Crystal & Space group & Functional & Result \\
\hline
Y6Ru5Zn & Immm, No. 71 & r2SCAN & Y–Ru nearest-neighbor distance 2.91 Å; Y–Zn nearest-neighbor distance 3.00 Å \\
TiV2Cr & Immm & r2SCAN & V–Cr nearest-neighbor distance 2.49 Å; Ti–Cr nearest-neighbor distance 2.65 Å \\
Li2AgAsS4 & I-42m, No. 121 & r2SCAN & As–S nearest-neighbor distance 2.18 Å; Li–S nearest-neighbor distance 2.40 Å; Ag–S nearest-neighbor distance 2.58 Å \\
Zr4Co7Si6 & Im-3m, No. 229 & r2SCAN & Co–Si nearest-neighbor distance 2.34 Å; Zr–Co nearest-neighbor distance 2.72 Å \\
CaNi9Zn2 & P4/mbm, No. 127 & r2SCAN & nearest-neighbour Ni–Ni distance 2.26 Å; Ni–Zn nearest-neighbor distance 2.57 Å; Ca–Ni nearest-neighbor distance 2.94 Å \\
Sr3Sn2Bi4 & C2/c, No. 15 & r²SCAN+rVV10 & nearest-neighbour Sn–Sn distance 2.95 Å; Sn–Bi nearest-neighbor distance 2.96 Å; Sr–Bi nearest-neighbor distance 3.30 Å \\
Cs2CrCl2F4 & I4/mmm, No. 139 & r²SCAN+U+rVV10 & Cr–F nearest-neighbor distance 1.81 Å; Cr–Cl nearest-neighbor distance 2.33 Å; Cs–F nearest-neighbor distance 3.25 Å \\
Na2CrPuSe4 & P2/m, No. 10 & r2SCAN & Cr–Se nearest-neighbor distance 2.66 Å; Pu–Se nearest-neighbor distance 2.86 Å; Na–Se nearest-neighbor distance 2.92 Å \\
Ti2VAl2 & Amm2, No. 38 & r2SCAN & Ti–V nearest-neighbor distance 2.59 Å; nearest-neighbour Al–Al distance 2.68 Å \\
MnNpTiO6 & P-31c & r²SCAN+U & Ti–O nearest-neighbor distance 1.97 Å; Np–O nearest-neighbor distance 2.06 Å; Mn–O nearest-neighbor distance 2.23 Å \\
Sr16Cu8O23 & P-1 & r²SCAN+U & Cu–O nearest-neighbor distance 1.90 Å; Sr–O nearest-neighbor distance 2.46 Å \\
Hf6WZn5 & Cmmm & r2SCAN & Hf–Zn nearest-neighbor distance 2.80 Å; Hf–W nearest-neighbor distance 2.83 Å \\
ordered VFeCoGa0.5Al0.5 & P-4m2, No. 115 & r2SCAN & Co–Al nearest-neighbor distance 2.48 Å; V–Co nearest-neighbor distance 2.48 Å; V–Fe nearest-neighbor distance 2.48 Å; Fe–Ga nearest-neighbor distance 2.49 Å \\
Ca16PdAl12 & Cm & r2SCAN & Pd–Al nearest-neighbor distance 2.64 Å; nearest-neighbour Al–Al distance 2.76 Å; Ca–Pd nearest-neighbor distance 2.87 Å; Ca–Al nearest-neighbor distance 3.13 Å; nearest-neighbour Ca–Ca distance 3.20 Å \\
Tl2GeSe2S & C2/m, No. 12 & r²SCAN+rVV10 & Ge–S nearest-neighbor distance 2.27 Å; Ge–Se nearest-neighbor distance 2.31 Å; Tl–Se nearest-neighbor distance 3.10 Å \\
RbHg2UI6 & R-3, No. 148 & r²SCAN+U & U–I nearest-neighbor distance 2.93 Å; Rb–I nearest-neighbor distance 3.73 Å; Rb–Hg nearest-neighbor distance 3.82 Å \\
Ga3Cl7 & Pna21 & r²SCAN+rVV10 & Ga–Cl nearest-neighbor distance 2.14 Å \\
PbIn2CrF8 & P-1, No. 2 & r²SCAN+U & Cr–F nearest-neighbor distance 1.95 Å; In–F nearest-neighbor distance 2.13 Å; Pb–F nearest-neighbor distance 2.44 Å \\
ordered Hf0.5Ti0.5Rh2Zn & P4/mmm, No. 123 & r2SCAN & Rh–Zn nearest-neighbor distance 2.63 Å; Ti–Rh nearest-neighbor distance 2.63 Å; Hf–Rh nearest-neighbor distance 2.69 Å \\
CsNpBr6 & R-3m, No. 166 & r²SCAN+U & Np–Br nearest-neighbor distance 2.69 Å; Cs–Br nearest-neighbor distance 3.91 Å \\
BaY2Pt9 & R-3m, No. 166 & r2SCAN & nearest-neighbour Pt–Pt distance 2.65 Å; Y–Pt nearest-neighbor distance 3.09 Å; Ba–Pt nearest-neighbor distance 3.16 Å \\
TlYO3 & R-3, No. 148 & r2SCAN & Tl–O nearest-neighbor distance 2.22 Å; Y–O nearest-neighbor distance 2.23 Å \\
NbMnNi4 & C2/m, No. 12 & r2SCAN & nearest-neighbour Ni–Ni distance 2.50 Å; Mn–Ni nearest-neighbor distance 2.52 Å; Nb–Ni nearest-neighbor distance 2.55 Å \\
SrAg8Te6 & R-3, No. 148 & r²SCAN+rVV10 & Ag–Te nearest-neighbor distance 2.76 Å; Sr–Te nearest-neighbor distance 3.27 Å \\
BaAg2Te2 & P-3m1, No. 164 & r²SCAN+rVV10 & Ag–Te nearest-neighbor distance 2.86 Å; Ba–Te nearest-neighbor distance 3.44 Å \\
Ca5Sn3O & I4/mcm, No. 140 & r2SCAN & Ca–O nearest-neighbor distance 2.20 Å; nearest-neighbour Sn–Sn distance 2.89 Å; Ca–Sn nearest-neighbor distance 3.25 Å \\
GaCr2V2S8 & Imm2, No. 44 & r2SCAN & Ga–S nearest-neighbor distance 2.29 Å; V–S nearest-neighbor distance 2.30 Å; Cr–S nearest-neighbor distance 2.34 Å \\
BaAgNbS4 & P21/m & r²SCAN+rVV10 & Nb–S nearest-neighbor distance 2.27 Å; Ag–S nearest-neighbor distance 2.50 Å; Ba–S nearest-neighbor distance 3.13 Å \\
RaCoPoO6 & C2, No. 5 & r²SCAN+U & Co–O nearest-neighbor distance 1.84 Å; Po–O nearest-neighbor distance 2.04 Å; Ra–O nearest-neighbor distance 2.76 Å \\
La7RhPt4 & Cm, No. 8 & r2SCAN & La–Rh nearest-neighbor distance 2.86 Å; La–Pt nearest-neighbor distance 2.93 Å \\
ZrPdSb & Pnma, No. 62 & r2SCAN & Pd–Sb nearest-neighbor distance 2.64 Å; Zr–Sb nearest-neighbor distance 2.95 Å \\
Rb2PbCdF6 & Fm-3m, No. 225 & r2SCAN & Cd–F nearest-neighbor distance 2.21 Å; Pb–F nearest-neighbor distance 2.39 Å; Rb–F nearest-neighbor distance 3.26 Å \\